According to PBEsol, Rh2MnSc(110) surface [#225] (8.7 Å thick layer) has an E_vac − EF of 4.3 eV.